DFT results

Calculations on gaseous Co(CO)2(NO)(N2)⁺ (doublet, cation of: dicarbonyl(dinitrogen)(nitrosyl)cobalt) with ωB97X-D3(BJ) yield a Hirshfeld spin population on the nitrosyl ligand of -0.80 and a Hirshfeld spin population on the dinitrogen ligand of 0.03.